DFT results

[r²SCAN] CdHg2Zn2Te5 [R3m]: volume per atom = 32.6 Å³ per atom
[r²SCAN] ordered AlAs0.25Sb0.75 [R3m], in the Ga4AsSb3 lattice: lowest optical phonon frequency at Γ (imaginary shown as negative) = 45.72 1/cm
[r2SCAN-L] Zr3TiSi4 [Pm]: DOS near E_F (about ±0.2 eV) = 0.278 states/eV per atom
[HSE] VCr2SiC4 [P3m1]: B_0 = 233 GPa